| formula | symmetry | case | functional | remark | result |
|---|---|---|---|---|---|
| AlN | P63mc | I1 stacking fault on (0001), under 2% compressive biaxial strain in the plane | DFT (r2SCAN) | - | expansion normal to the fault plane 0.023 Å; electron potential-energy step across the fault, towards the cation face -0.230 eV |
| gas-phase reaction Mg(acac)2 → Mg(acac) + acac | - | acac: acetylacetonato | a collision-limit estimate on ωB97M-V//PBE0-D3(BJ) | not checked against measurements | maximum possible log10 k∞ at 200 °C, k∞ in s⁻¹ -37.6; maximum possible log10 k∞ at 300 °C, k∞ in s⁻¹ -27.3; maximum possible log10 k∞ at 400 °C, k∞ in s⁻¹ -20.1 |
| W | Im-3m | free-standing (110) slab, 0.67 nm thick,, slab of 3 atomic layers, ordered N adlayer (7 atoms/nm²) on the top surface, 300 K, transport along [1-1-1] | PBEsol on rescaled r2SCAN geometries | not checked against measurements | ballistic conductance normalised to width 8.25 G₀/nm; ballistic conductance per unit cross-sectional area 0.955 ×10¹⁵ S/m²; area-normalized ballistic conductance relative to bulk 1.00; σ/σ_bulk in the constant relaxation time approximation with τ = τ_bulk 0.628; ballistic conductance normalised by that of the bare film for the same transport direction 0.642 |
| electron-impact ion-pair formation from gas-phase Y(SH)2 yielding Y(SH)⁺ and SH⁻ | - | - | r2SCAN-D4//ωB97X-D3(BJ) | not checked against measurements | thermochemical threshold E_th(0 K) 7.65 eV |
| hydroxyl-terminated α-Al2O3(0001) (15.3 μ-OH/nm²) | - | loss peak (mostly the O-H stretch of OH bonded to two Al) in the infrared difference spectrum (after less before, reacting groups only, field normal to the surface, 20 cm-1 line width) of the step O-H* + Hf(MeCp)2Me(OMe) → O-Hf(MeCp)2(OMe)* + CH4, 1.4 nm² per periodic cell | r2SCAN+rVV10 | not checked against measurements; the product may have lower forms | magnitude of the negative IR difference peak per cell, as the intensity of one line of equal height 25 km/mol |
| AlH2F* → AlH2* + F* on Al/Ir-terminated IrAl(110) | - | - | RPBE//rev-vdW-DF2 | a bond is so stretched that an adsorbate may be little more than its pieces; the saddle has no imaginary mode on a rigid slab | forward barrier E_a,fwd, referenced to the adsorbed reactant 1.70 eV |
| a-SiO2 with an OH site density of 4.1 sites/nm² | - | full inhibitor layer of (tert-butyl)(dimethylamino)dimethylsilane (bound by SiMe2(tBu)(NMe2) + H* → SiC6H15* + C2H7N), lateral cell area 1.45 nm², 2.1 molecules per square nanometre | r2SCAN+rVV10 | one patch of a glass that a learned potential made; the slab has a lower form | largest pinhole diameter after desorption of the least strongly bound molecule 5.1 Å; covered area fraction (van der Waals spheres) 0.77; maximum gap diameter, d_max 5.0 Å; mean z_top of the molecules above the surface 4.3 Å |
| bcc Mo(110) / AlAu2-terminated P21/m AuAl(101) junction | - | stack order bottom → top, 13:3 coincidence-lattice match, strained by at most 1.7%, twist angle 6° between consecutive crystals' close-packed rows | PBEsol + spin-orbit coupling + Landauer transport | the same calculation in r2SCAN missed its lab check on sharp joins of pure metals; an idealized interface; may not be converged; a lower structure may exist | specific resistance 2.28 fΩ m²; mean electron reflectivity seen from the lower Mo 75.6 %; R̄ for electrons incident from the upper AuAl 53.8 %; Landauer conductance per unit cross-sectional area 0.2832 ×10¹⁵ S/m² |
| product complex of the gas-phase reaction CoCp(CO)2 + C6H5OH → Co(OC6H5)(CO)2 + CpH | - | singlet; second reactant: a molecular model of a phenolic hydroxyl; surface modeled: an oxidised carbon mask, or a resist | ωB97X-D3(BJ) | - | entropy change from the isolated reactants at 298 K and 1 bar -183.9 J/(mol K); Hirshfeld fragment charge (first reactant) 0.35 e |
| RuCp2 adsorbed on amorphous HfO2 with 6.7 F per nm² | - | undissociated, 0.84 molecules/nm² | r2SCAN+rVV10 | not checked against measurements; one small patch, and a learned potential made the glass; the surface is metastable, as it has a lower form | adsorption energy E_ads (negative = exothermic) -1.10 eV |
| 3C-SiC | F-43m | Pt on C's site, charge +1, 1 unpaired electron, no free-carrier scattering, 1e20 defects/cm³ | r2SCAN + T-matrix and Boltzmann transport | this method missed its lab check on dopants that give free carriers; the defect's scattering is probably a little low; leaves out scattering by the defect's spin or reorientation | mean defect-induced phonon scattering rate at 2 THz 12 ns⁻¹; mean defect-induced phonon scattering rate at 3 THz 770 ns⁻¹; mean defect-induced phonon scattering rate at 4 THz 87 ns⁻¹; mean defect-induced phonon scattering rate at 6 THz 49 ns⁻¹; mean defect-induced phonon scattering rate at 8 THz 100 ns⁻¹; mean defect-induced phonon scattering rate at 12 THz 120 ns⁻¹ |
| conversion of adsorbed Al(C2H5)2 and adsorbed ScCl3 into adsorbed Al(C2H5)2Cl and adsorbed ScCl2 on Al/Sc-terminated Al3Sc(111) | - | - | optB88-vdW//rev-vdW-DF2 | this method puts whole depositions too far uphill | reaction energy with each species adsorbed separately 0.71 eV |
| otherwise H-covered Ge(001)-2×1 under −3.0% in-plane strain | - | reaction B2H6(g) → BH3* + BH3(g) (dissociative adsorption) at the two atoms of one dimer (bare Ge and bare Ge), in-plane supercell area 2.41 nm² | HSE06-D3(BJ)//r2SCAN+rVV10 | r2SCAN+rVV10 missed its lab check on barriers; a lower path may exist; no saddle was found | activation energy from the adsorbed state 1.47 eV; maximum uphill energy along the full pathway through desorption, from any state to any later one 1.47 eV |
| HfZrO4 | Pc | Ag migration by the interstitial mechanism, an ordered alloy, path: the lowest for long-range travel along one line, charge +2 | hybrid DFT (HSE06) | a rival form or path lies close; the supercell may bias an open shell's anisotropy; not checked against measurements | lowest principal component of the activation elastic dipole tensor, transition state minus the orientation average of the ground state (positive if the crystal expands) -5.4 eV; ΔP_2 (ΔP_1 ≤ ΔP_2 ≤ ΔP_3), principal values of the saddle-point elastic dipole minus the orientation-averaged ground-state dipole, positive = expansive 3.2 eV; highest principal value of the activation elastic dipole tensor (saddle point minus orientation-averaged ground state, positive for expansion) 18.4 eV |
| zinc-blende Si0.5Ge0.5 | F-43m | B in an interstitial position, ordered alloy, total magnetic moment 0 μB for q = +1 and 1 μB for q = 0, metastable configuration for q = +1 | hybrid DFT (HSE06) | one charge is never the lowest (negative U); such values missed their lab check | reorganization energy in charge state +1, from the optimized geometry of charge state 0 0.25 eV; Huang–Rhys factor on the q = +1 potential energy surface, starting from the q = 0 structure 18; accepting-mode phonon energy ħΩ for charge state +1, along the +1/0 configuration coordinate 14 meV; reorganization energy in charge state 0, from the optimized geometry of charge state +1 0.09 eV; Huang–Rhys factor on the q = 0 potential energy surface, starting from the q = +1 structure 7.7; accepting-mode phonon energy ħΩ for charge state 0, along the +1/0 configuration coordinate 11 meV |
| the reaction BH2Cl* → BH2* + Cl* on Co(0001) | - | - | harmonic transition-state theory on rev-vdW-DF2 | this method missed its lab check on barriers | decadic logarithm of the forward rate coefficient in s⁻¹ at 200 °C 10.4; decadic logarithm of the forward rate coefficient in s⁻¹ at 300 °C 10.9; decadic logarithm of the forward rate coefficient in s⁻¹ at 400 °C 11.2; log10 of the reverse rate coefficient in s⁻¹ per surface site at 300 °C, for unit coverages of the reacting species 7.8; log10 of the reactive sticking coefficient at 300 °C 0.0 |
| CH3NC(CH3)O* on Ru(10-11) | - | - | r2SCAN+rVV10//rev-vdW-DF2 | the same calculation in rev-vdW-DF2 missed its lab check | formation energy ΔE_f with respect to gaseous CH4, NH3, H2O and H2 1.62 eV |
| SiCO glass without hydrogen (carbon content 9 at.%, represented by Si42C10O64) | - | one Ar atom, diffusion bottleneck of a single cell, in an Si12C1O11 ring, centered 2.79 Å from the closest atom of the guest-free glass, closest contact d(Ar–O) = 2.88 Å | PBE0-D3(BJ) on r2SCAN+rVV10 geometries | not checked against measurements; the glass is a bond-switching model; the top is approximate, as no saddle converged | permeation barrier (highest point on the lowest-barrier path through the glass, relative to the free gas) -0.01 eV; migration barrier from the lowest-energy site to the highest saddle point on the most favorable path through the glass 0.23 eV |
| AlF/Mo(110) | - | slab cell with a surface area of 1.12 nm² | rev-vdW-DF2 | not checked against measurements | mean energy of adsorption per adsorbed species at 0.9 nm⁻² (more negative = stronger binding, zero = unbound) -2.54 eV; mean energy of adsorption per adsorbed species at 7.1 nm⁻² (more negative = stronger binding, zero = unbound) -2.95 eV; mean energy of adsorption per adsorbed species at 10.7 nm⁻² (more negative = stronger binding, zero = unbound) -2.97 eV; mean energy of adsorption per adsorbed species at 14.3 nm⁻² (more negative = stronger binding, zero = unbound) -2.73 eV |
| the gas-phase dissociative electron attachment e⁻ + NbFCl2 → NbCl2⁻ + F | - | - | r2SCAN-D4//ωB97X-D3(BJ) | not checked against measurements; a ground state's spin is unsure | thermochemical threshold E_th(0 K) 4.95 eV |
| wurtzite GaN | P63mc | As on N's site next to interstitial Ga, charge +3, atom: As with 5 Ga at 2.29 to 2.46 Å, part of the defect | r2SCAN ΔSCF | such values missed their lab check | As 3d core-level binding energy shift relative to substitutional As on the Ga site in charge state +2 -3.31 eV; As 3d BE shift due to initial-state effects, relative to the As-on-Ga defect at q = +2 -3.25 eV; final-state screening term in ΔE_B(As 3d) relative to As_Ga(q = +2) -0.06 eV |
| gas-phase ion-pair formation e⁻ + Sn(O)Me2 → Sn(O)Me⁺ (rearranged) + CH3⁻ + e⁻ | - | - | ωB97M-V//ωB97X-D3(BJ) | not checked against measurements | thermochemical threshold E_th(0 K) 7.52 eV |
| gaseous CFClBr | - | name: bromochlorofluoromethyl radical | ωB97M-V//ωB97X-D3(BJ) | - | first adiabatic ionization energy 8.01 eV |
| amorphous indium gallium zinc oxide (In:Ga:Zn = 1:3:2 in atomic ratio) with interstitial hydrogen | - | mean over samples, Fermi level at the conduction band minimum, against ½H2 | HISS | a learned potential made the glass; the activation energy is too high, to judge by measurements | ΔE_f(min) + ΔE_m(long-range) for charge state +1 1.11 eV |